First-principles data

1. Ta2N (P-31m), interstitial Sb: DFT (r2SCAN) Sb Bader charge -0.96 e, atomic magnetic moment of antimony 0 μ_B, relaxation volume 27.8 Å^3, shortest Sb-Ta interatomic distance 2.50 Å, shortest Sb-N interatomic distance 3.17 Å
2. Sb atom occupying an Mo site in amorphous Mo$_{2}$C, averaged over the different sites: DFT (r2SCAN) (remark: a learned potential made the glass) q$_{Bader}$(Sb) -0.22 e, atomic volume of Sb from Bader analysis 18.9 Å^3, local moment on the Sb atom 0 μ_B, nearest-neighbor distance of Sb 2.60 Å
3. HfC (Fm-3m, #225), vacancy-mediated migration of Sb, replacing carbon, with a carbon-site vacancy as its partner: DFT (r2SCAN) Bader charge of Sb in the lowest-energy configuration -1.15 e, μ(Sb) in the lowest-energy state 0 μ_B, defect relaxation volume in the ground state 22.3 Å^3, shortest Sb-Hf distance in the lowest-energy state 2.55 Å, shortest Sb-C distance in the lowest-energy state 3.28 Å
4. NbC (Fm-3m, #225), Sb substituting for Nb: DFT (r2SCAN) Sb Bader charge 1.78 e, atomic magnetic moment of antimony 0 μ_B, relaxation volume 4.8 Å^3, shortest Sb-C interatomic distance 2.25 Å